DFT results

crystal, symmetry, case, method, remark, result
KUCl4, C2/c, -, r2SCAN+U shifted to the HSE06 gap, -, direct contribution to the absorption coefficient at 589 nm 3.0 per μm
Ag (111) on quartz-structured SiO₂ (0001), -, -, r2SCAN+rVV10, -, interface distance d_int 3.08 Å
hexagonal Ba₃(BO₃)As, P6₃/mmc, carbon dopant on an arsenic site, r2SCAN with HSE06 band edges, -, (2+/+) charge transition level above the VBM 0.16 eV
amorphous Fe66B28C6, -, -, r2SCAN meta-GGA, a learned potential made the glass, tensile modulus 181.825 GPa
tetragonal RbFeIrAs₂, I-4m2, -, r2SCAN meta-GGA, -, zz component of the Fe electric-field-gradient tensor in its principal axis system 0.75 ×10²¹ V/m²
Ca2GeO4, Pnma, "N on O's site, site 4c at 0.41 0.25 0.26, in the growth that favours it most", r2SCAN with HSE06 band edges, -, formation energy E_f of the defect with charge +3 for a Fermi level at the top of the valence band -0.71 eV; formation energy E_f of the defect with charge +2 for a Fermi level at the top of the valence band 0.13 eV
monoclinic Ba₈N₂S, C2/m, -, r2SCAN+rVV10, -, DOS at E_F 0.18 per eV per atom
triclinic CaFeF₆, P-1, -, r2SCAN+SOC, -, MCA constant 0.58 MJ/m³; anisotropy energy E_ani 0.40 meV per magnetic atom; anisotropy field 3.5 T; magnetic hardness parameter 2.02; theoretical (BH)_max 36 kJ/m³